formula  space group  system  theory  remark  gallium-69 contact hyperfine constant [MHz]  Ga-69 dipolar hyperfine constant A_dip (A∥ = A_iso + 2A_dip) [MHz]
wurtzite GaN  #186  defect pair of a vacant Ga site and substitutional O on the N site (Va_Ga–O_N), charge -1, spin 1/2, about C1 symmetry, nucleus: Ga with 4 N at 1.95 to 1.96 Å, 3.49 Å from the atom with the most spin  r2SCAN on HSE06 geometries  the isotropic part lacks core polarization; in a test radical the isotropic part was over 25% off the all-electron value  -8.77  0.49
monoclinic Ga2O3  -  defect pair of substitutional N on the O site and substitutional F on the O site (N_O–F_O), charge +1, spin 1/2, on the O site with 3 Ga at a mean 1.91 Å and the O site with 3 Ga at a mean 1.87 Å, about C1 symmetry, nucleus: Ga with 3 O at 1.83 to 1.86 Å and 1 N at 1.90 Å, 1.9 Å from the atom with the most spin  r2SCAN on HSE06 geometries  the isotropic part lacks core polarization; in a test radical the isotropic part was over 25% off the all-electron value  -125  2.94
InGaZnO4  P2/m  W on In's site next to a vacancy of In, Ga and Zn ordered in rows, charge +1, spin 1/2, on the In site with 6 O at a mean 2.19 Å and the In site with 6 O at a mean 2.19 Å, about C1 symmetry, nucleus: Ga with 5 O at 1.87 to 2.16 Å, 4.78 Å from the atom with the most spin  DD-PBE0 on HSE06 geometries  the isotropic part lacks core polarization  -3.25  0.22
zinc-blende GaAs  #216  defect pair of a vacant Ga site and substitutional O on the As site (Va_Ga–O_As), charge -1, spin 1/2, about Cs symmetry, nucleus: Ga with 4 As at 2.43 to 2.48 Å, 2.43 Å from the atom with the most spin, mean of 2 alike  r2SCAN on HSE06 geometries  rough, as it's sensitive to the k-mesh; the isotropic part lacks core polarization; in a test radical the isotropic part was over 25% off the all-electron value  -24.9  1.91
zinc-blende GaP  -  vacant Ga site (Va_Ga), charge 0, spin 3/2, about Td symmetry, nucleus: Ga with 4 P at 2.36 to 2.37 Å, 5.98 Å from the atom with the most spin, mean of 12 alike  r2SCAN on HSE06 geometries  the isotropic part lacks core polarization; in a test radical the isotropic part was over 25% off the all-electron value  1.98  0.70
ordered Hf0.5Zr0.5O2  #7  substitutional Ga on the Hf site (Ga_Hf), polar orthorhombic phase, Hf and Zr in alternate (001) planes, charge -2, spin 1/2, about C1 symmetry, nucleus: Ga with 3 O at 1.96 to 2.12 Å, part of the defect and with the most spin  PBEsol on HSE06 geometries  this charge is never the stable one; the isotropic part lacks core polarization  6642  31.2